tetragonal K3NbO8 (I-42m), V(K)^× defect (12-fold site), 24-atom cell / r2SCAN / mean outward shift of the defect site's first shell of neighbours: 0.051 Å / largest shift of a host atom: 0.105 Å
monoclinic In4Al4As3Sb5 (Cm), As(Al)^× defect (next to 4 Sb), 48-atom cell / PBEsol / mean outward shift of the defect site's first shell of neighbours: 0.102 Å / largest shift of a host atom: 0.106 Å
rhombohedral HgZnSTe (R3m), V(Hg)^× defect, 28-atom cell / PBE / mean outward shift of the defect site's first shell of neighbours: -0.118 Å / largest shift of a host atom: 0.225 Å
orthorhombic Sn3GeO8 (Immm), V(O)^× defect (site 2 of 3), 24-atom cell / PBE / mean outward shift of the defect site's first shell of neighbours: -0.013 Å / largest shift of a host atom: 0.193 Å
triclinic In2TeSe (P1), V(Te)^× defect (site 2 of 4), 32-atom cell / PBE+D3(BJ) / mean outward shift of the defect site's first shell of neighbours: 0.013 Å / largest shift of a host atom: 0.950 Å
trigonal ScAlN2 (P3m1), V(Sc)^× defect (site 4 of 4), 48-atom cell / PBE / mean outward shift of the defect site's first shell of neighbours: 0.045 Å / largest shift of a host atom: 0.215 Å
Mn5Si3-type Ta5Si3, V(Si)^× defect, 32-atom cell / PBE / mean outward shift of the defect site's first shell of neighbours: -0.005 Å / largest shift of a host atom: 0.265 Å
trigonal MgMnTe2 (P3m1), Mn(Mg)^× defect (site 3 of 3), 36-atom cell / PBEsol / mean outward shift of the defect site's first shell of neighbours: -0.075 Å / largest shift of a host atom: 0.080 Å
triclinic Cu2Al3 (P-1), Al(Cu)^× defect, 35-atom cell / PBEsol / mean outward shift of the defect site's first shell of neighbours: 0.037 Å / largest shift of a host atom: 0.149 Å
trigonal InGaN2 (P3m1), V(Ga)^× defect, 36-atom cell / PBE / mean outward shift of the defect site's first shell of neighbours: 0.357 Å / largest shift of a host atom: 0.371 Å
trigonal NbW2CN2 (P3m1), V(N)^× defect (next to 6 W), 24-atom cell / PBE / mean outward shift of the defect site's first shell of neighbours: -0.018 Å / largest shift of a host atom: 0.029 Å
TiSiC2 (P3m1), neutral Si vacancy, 36-atom cell / PBEsol / mean outward shift of the defect site's first shell of neighbours: -0.673 Å / largest shift of a host atom: 1.764 Å